First-principles data

tetragonal AmOCl(101) slab [P4/nmm, tetragonal], t_film = 6.8 Å by DFT (PBEsol) => largest local spin magnetic moment μ_spin 5.311 Bohr magnetons
Sn5Ge7 [P2], Si substituting for Ge (site 4 of 4), 1 in 14 by MACE-MPA-0 (machine-learned potential) => substitution energy E_sub 0.15 eV
CaNiAgGe [P4/nmm], (100) surface, 7.9 Å film by MS-B86bl => theoretical E_gap 0.00 eV
SrCaMg4As2P2 [Cmmm] by TPSS => cell volume per atom 23.1 Å³ per atom